With r2SCAN+rVV10, we obtain for an ordinary near-interfacial Si–Si bond in a SiO2-on-Si0.5Ge0.5(001) stack (Si0.5Ge0.5 strained to a∥ = a_Si) (1.6 Å into the Si0.5Ge0.5 from interface 1, total charge 0, reaction: Si-Si + NH3 → Si-NH2 + H-Si) (remark: one path at one site in one model; an end point may not be fully relaxed; the start differs between HSE06 and r2SCAN; not checked against measurements) an activation barrier in the forward direction of 2.41 eV and a reaction energy, ΔE of 0.71 eV.

With PBE0-D3(BJ) on r2SCAN+rVV10 geometries, we obtain for the reaction S-S + H2O → S-OH + H-S of one molecule with one S-S bond in amorphous GeS2 (at one 2.05 Å bond picked for a low product, with the attacked S bonded to 2 S, and the leaving S to 1 S and 1 Ge at an angle of 98° to the bond) (remark: the same calculation in r2SCAN+rVV10 missed its lab check on reaction energies; a learned potential made the glass) an overall reaction energy from the free gas molecule and guest-free glass to the product (negative if downhill) of 0.67 eV.

Calculations on a Nb_In center in In3AlAs4 [#215] (ordered phase of the alloy) with DFT-HSE06 yield a zero-phonon line for hole capture in charge state 0 of 0.54 eV, a relaxation energy for hole capture in charge state 0 of 0.12 eV, an Eem (radiative h⁺ capture, initial charge 0) of 0.42 eV and a free-to-bound emission linewidth at 300 K (hole capture in charge state 0) of 0.18 eV.

With r2SCAN+rVV10, we obtain for a free-standing HfO2 slab (parent phase: tetragonal P42/nmc, orientation: (101), cation layers: 6) (bare slab, Lu-doped in the central layers, 2 Hf replaced and 1 O removed per 45 Å² cell, indexed to a 3.6 × 3.6 × 5.2 Å cell) (remark: not checked against measurements; includes the doped film's leaving its phase) a solution energy of lutetium for host + bixbyite Lu2O3 → Lu-doped host + monoclinic HfO2 of -0.469 eV per Lu and an unsigned change in vacuum-level step relative to the undoped film of 1.04 eV.

Calculations on the band of the rock of CH3 bonded to Si (mixed with the antisymmetric Si-C stretch of CH3 bonded to Si; the 3rd highest in wavenumber of 3 such; 3 modes per cell) at the reacting site after the step SiMe3Cl → SiMe3* + Cl* on bare m-HfO2(-111) (computational cell 1.3 nm² in area) with rev-vdW-DF2 (remark: such values missed their lab check in r2SCAN+rVV10; the product may have lower forms) yield an intensity-weighted mean harmonic frequency of 670 1/cm.

With PBEsol with a finer k-mesh on r2SCAN+rVV10 geometries, we obtain for the short-circuited Ru(0001)/Pca2_1-ZrO2(111)/Ru(0001) heterostructure (6 cation planes thick, hcp Ru strained to fit the film, abrupt single-domain model, polarization counted from cubic fluorite, with 1/2 F added for each outermost cation at its top interface, polarized toward the top interface) (remark: not checked against measurements; the film became distorted at an interface; includes any change in the interface's reconstruction) an energy change from the stoichiometric interface (relative to F2 at 0 K, uncorrected) of -3.37 eV per F added.

With LC-ωPBE-D3(BJ)/SMD//B3LYP-D4, we obtain for H3PO4-mediated aqueous cleavage of the Hf-O bond, doped/mixed HfO2 cluster model Hf(OH)3-OY(OH)2(H2O) (with 3 extra explicit water molecules and 1 M etchant, route where the new group first attaches to the metal) (remark: this method missed its lab check; the change with temperature is unreliable; the metal has fewer neighbors than in many solids, so may react far more easily than its film; the metal may hold too few waters; ωB97M-V's barriers on metals are below measured ones; forms with a further bridge, which can be much lower, were left out) a log10(k_Eyring/s⁻¹) per bond at 80 °C with 1 mol/L etchant of 5.1 and a log10(k_Eyring/s⁻¹) per bond at 160 °C with 1 mol/L etchant of 6.5.

With DFT-HSE06, we obtain for the Al_Si–Al_Si complex in silicon (total magnetization (μB): 1 for q = -1, 0 for q = -2) (remark: the pair isn't bound at some charges; such barriers missed their lab check, and real ones can be far lower) an electron capture barrier Eb (classical, CCD, initial charge state q = -1) of 0.01 eV, a Marcus barrier for electron capture in charge state -1 of 0.01 eV and a ΔEb for h⁺ capture (Marcus), initial charge state -2 of 0.97 eV.

With DFT (LDA), we obtain for a parallel bilayer of CdI2-type CaCl2 in AbC AbC stacking (bottom-up stacking notation, uppercase anions) (remark: not checked against measurements) a VBM relative to the vacuum level above of -8.138 eV and a conduction-band minimum (CBM) measured from the upper-surface vacuum level of -2.938 eV.

Calculations on perovskite BaTiO3 with 2 Sr for Ba and 2 Hf for Ti in 8 formula units (one quasi-random cell, stress-free, space group Cm) with DD-PBE0 on r2SCAN+rVV10 geometries (remark: not checked against measurements) yield a theoretical E_gap of 4.10 eV.

With PW6B95-D3(BJ)//ωB97X-D3(BJ), we obtain for the product complex of the gas-phase reaction Mo(MeCp)(CO)2(NO) + SiH(OSiH3)3 → MoH(CO)2(NO) + Si(OSiH3)3(cyclo[C(CH3)CHCHCHCH]) (singlet; second reactant: a molecular model of a hydride; surface modeled: silica) (remark: not checked against measurements) a relative enthalpy ΔH at 298 K (isolated reactants taken as zero) of 137.0 kJ/mol.

With DFT-r2SCAN, we obtain for a hydroxyl's H at interstitial H (charge -1; with two electrons trapped on metals) in amorphous In-Ga-Zn oxide (In:Ga:Zn = 1:2:1) (remark: such values missed their lab check, which had only other elements; a learned potential made the glass; some sites may ionize in a larger cell; most sites include a lasting rearrangement of the glass; most sites are probably less stable than at charge +1) a site-averaged ²H NMR quadrupolar coupling magnitude C_Q (5 sites whose oxygen is bonded to 2 indium and 1 gallium neighbours) of 0.247 MHz.

Calculations on gaseous Fe(OH) (name: hydroxoiron) with binary-encounter-Bethe (BEB) theory on G0W0 levels//ωB97X-D3(BJ) (remark: not checked against measurements; a ground state's spin is unsure) yield a Maxwellian electron-impact ionization rate coefficient at Te = 2 eV of 4.7e-16 m³/s, a Maxwellian electron-impact ionization rate coefficient at Te = 3 eV of 2.5e-15 m³/s, a Maxwellian electron-impact ionization rate coefficient at Te = 5 eV of 1.2e-14 m³/s and a Maxwellian electron-impact ionization rate coefficient at Te = 10 eV of 5e-14 m³/s.

With DFT-r2SCAN, we obtain for H at the coincidence boundary between Cu (111) and hexagonal wurtzite AlN (0001) terminated by Al (area per solute 0.72 nm², supercell with 13:9 surface cells, rotation angle 13.9°, in-plane strains in AlN of -2.2% and -2.2%) (remark: not checked against measurements; an idealized interface, with no sites tried inside the AlN) a minimum segregation energy over all sites, relative to an interstitial site in bulk Cu (negative if bound) of -0.38 eV.

Calculations on the reaction cyclo[C(CO)CHCHCHCH]* → cyclo[CCHCHCHCH]* + CO* on Ir(100) with harmonic transition-state theory on optB88-vdW//rev-vdW-DF2 (remark: the same calculation in rev-vdW-DF2 missed its lab check on barriers) yield a log10(kf/s⁻¹) at 200 °C of 6.7, a log10(kf/s⁻¹) at 300 °C of 7.9, a log10(kf/s⁻¹) at 400 °C of 8.8, a log10 of the reverse rate coefficient in s⁻¹ per surface site at 300 °C, for unit coverages of the reacting species of 2.0 and a log10 of the fraction of gas-phase collisions with the surface that lead to reaction at 300 °C of 0.0.

Calculations on the reaction La-O + HCl → La-Cl + H-O of one molecule with one La-O bond in La2Hf2O7 in non-crystalline form (at one typical 2.55 Å bond of the attacked LaO8 unit, leaving-group O attached to 1 Hf and 3 La, its other bonds at 101°, 111° and 115° to this one) with rev-vdW-DF2 on r2SCAN+rVV10 geometries (remark: the same calculation in r2SCAN+rVV10 missed its lab check on reaction energies; a learned potential made the glass; other bonds change too; the search is unsure in glasses with a metal; the molecule falls apart with no barrier; the attacked bond doesn't fully break; includes a lasting rearrangement of the glass) yield an overall reaction energy from the free gas molecule and guest-free glass to the product (negative if downhill) of -0.06 eV.

Calculations on bond scission in Co(CO)3(NO)* to give Co(CO)2(NO)* and CO* on Si-terminated CoSi2(111) with a pre-existing I adlayer of 5.4 atoms per nm² (slab area 1.12 × 10⁻¹⁴ cm² per cell) with rev-vdW-DF2 (remark: this method missed its lab check on clean surfaces' barriers; DFT didn't follow the whole path; the clean surface's value is doubtful; it binds differently on the clean surface) yield a TS energy shift, covered minus clean surface, gas-referenced of 0.22 eV.

Calculations on Ta_Hf-doped HfS2 (P-3m1) at 4.17% site fraction, 6.2×10²⁰ Ta/cm³ (bulk layered, fixed cell of the undoped crystal (r2SCAN+rVV10), periodic neutral dopants, -3m site, SOC excluded) with LAK on r2SCAN+rVV10 geometries (remark: not checked against measurements; another form is close in energy, and other methods may prefer it) yield a projection of the CBM state onto Ta of 12 % and a CBM exchange splitting ΔEex (minority − majority) of 0.029 eV.

With rev-vdW-DF2, we obtain for the reaction Hf(N(CH3)2)3(Cp)* → Hf(CH3NCH2)(N(CH3)2)2(Cp)* + H* on Si-terminated HfSi(210) (axes b < c < a) (remark: this method missed its lab check; DFT didn't follow the whole path) an activation energy (Ea) relative to the adsorbed reactant state of 0.81 eV and a TS energy vs. gas-phase reactant of -0.80 eV.

Calculations on the gas-phase dissociative electron attachment e⁻ + CoCp(NCMe) → Co(NCMe)⁻ (as loosely held pieces) + Cp (NCMe: acetonitrile) with PBE0-D3(BJ)//ωB97X-D3(BJ) (remark: not checked against measurements; a ground state's spin is unsure) yield a thermochemical reaction threshold ΔE(0 K) of 3.06 eV.

With LAK on r2SCAN geometries, we obtain for a Zn atom (bonded to 4 O; to 5 O without the defect; 3.28 Å from the defect) at an O vacancy with one H 2.3 Å away (charge -1; as H on metal; the missing O was bonded to 1 Ga and 3 Zn; the metals nearest to the vacant site are Ga at 1.5 Å, Zn at 1.7 Å, Zn at 1.7 Å, Zn at 2.6 Å and In at 3.4 Å) in amorphous oxide with a metal composition of In:Ga:Zn = 1:3:6 (remark: such values missed their lab check; a learned potential made the glass; metals trap two of the electrons, and in HSE06 such forms are almost never as stable as charge +1) a QCC C_Q for Zn-67 of 47.2 MHz.

With RPBE//rev-vdW-DF2, we obtain for HCOOH* → HCOO* + H* on Mo(110) already carrying 1.7 × 10¹⁴ (CH3)3CN/cm² (slab area 1.75 × 10⁻¹⁴ cm² per cell) (remark: any barrier to entering the layer is left out; further bonds break past the saddle) a TS energy vs. gas-phase reactant of -0.17 eV.

Calculations on the removal of one surface atom as PdO(g) on palladium (111) surface, bare before adsorption, with 11.4 × 10¹⁴ O atoms/cm² adsorbed (periodic surface cell, 0.79 nm² in area) with RPBE//r2SCAN+rVV10 (remark: not checked against measurements; a rebuilt layer, which a real surface needn't reach; an upper bound; its electronic state is in doubt; r2SCAN+rVV10's magnetism here may be an artefact) yield a ΔE_removal at the most favorable site found, with any ligands drawn from the surface of 2.54 eV.

With DFT-r2SCAN, we obtain for a Ga atom (bonded to 4 O; 3.98 Å from the defect) at an O vacancy (charge +2; the missing O was bonded to 3 Ga; nearest metals Ga at 1.9 Å, Ga at 2.1 Å, Ga at 2.4 Å, Ga at 3.5 Å and Ga at 3.5 Å) in am-Ga2O3 (remark: not checked against measurements; a learned potential made the glass; without the cell's charged background, about 0.2 eV higher per unit of positive charge; with the core hole its sign may differ) an initial-state Ga 1s core-level binding energy shift relative to the Ga average in the defect-free film of 0.05 eV and a Ga 1s BE shift (initial state only, same atom, defective minus pristine) of 0.13 eV.

Calculations on an oxygen vacancy close to the interface between amorphous Al2O3 and (-201) β-Ga2O3 (1.0 Å deep in a-Al2O3, measured from interface 2) with HISS (remark: one site in one model; shallow levels aren't counted; a lower structure may be missing) yield a stable charge across the gap of β-Ga2O3 of 2 e.

Calculations on a single Co adatom on Pt(111) with a quarter monolayer of N with r2SCAN+rVV10 (remark: not checked against measurements; a lower route may have been missed; the added element's arrangement is assumed) yield a minimum activation energy for surface diffusion by hopping of 0.582 eV.

With HSE06 on r2SCAN geometries, we obtain for Si (Fd-3m) substitutionally doped with 1.5×10²¹ cm⁻³ Be (3.12 at.%) (neutral dopants on a regular lattice, r2SCAN cell of the dopant-free crystal, SOC off) (remark: not checked against measurements) an rms hole–impurity matrix element times supercell volume at momentum transfer 0.82 Å⁻¹, 0.32 eV from the band edge of 130 eV Å³.

Calculations on antipolar orthorhombic (Pbca) HfO2 with Ca on 6.25% of the cation sites and compensating vacancies on 3.12% of the O sites (clamped to the polar phase's (111) plane at 0% biaxial strain, in its own lowest orientation, one quasi-random Hf30Ca2O62 cell) with DFT-PBEsol (remark: not checked against measurements) yield a ΔE relative to the polar Pca2_1 film of -16.8 meV per formula unit.

Calculations on the Mn_Ga–Li_i complex in gallium nitride (charge-state-specific ground-state geometry) with DD-r2SCAN (remark: not checked against measurements) yield an algebraically smallest eigenvalue of Pij, the elastic dipole tensor, in the 0 charge state (positive if the crystal expands) of 9.7 eV, an intermediate eigenvalue of the elastic dipole tensor in charge state 0 (positive for lattice expansion) of 10.8 eV and a largest principal value of the elastic dipole tensor in charge state 0 (positive for lattice expansion) of 12.2 eV.

With r2SCAN+rVV10, we obtain for a shorted capacitor of wurtzite Al0.67Sc0.33N (0001) between Mo(110) electrodes (8 cation planes thick, ordered alloy with zigzag chains of the rarer cation, bcc Mo strained to fit the film, abrupt single-domain model, with Hf in place of all the outermost cations at its top interface, polarized toward the top interface, at the interface that the polarization points away from) (remark: not checked against measurements) a d_int (last cation plane of the film to first plane of the electrode) of 2.55 Å, an out-of-plane buckling of the electrode's atomic layer adjacent to the film of 0.28 Å, an areal Bader charge density of the nearer half of the electrode of 3.25 e/nm², a mean QTAIM charge of the outermost N atoms in the film of -2.01 e and a largest outward offset of the film's N from its terminal cation layer of 0.86 Å.

Calculations on H2 adsorbed on Ru(0001) with an F precoverage of 11.8 nm⁻² (slab area 1.02 × 10⁻¹⁴ cm² per cell) with optB88-vdW//rev-vdW-DF2 (remark: the same calculation in rev-vdW-DF2 missed its lab check on clean surfaces) yield an adsorption energy (negative values indicate binding) of -0.07 eV.

With r2SCAN+rVV10, we obtain for rock salt GaN with Be on 4.17% of the cation sites and Si on 4.17% of the cation sites (stress-free, one quasi-random Ga44Be2Si2N48 cell) (remark: not checked against measurements) an a-axis lattice parameter of 4.195 Å.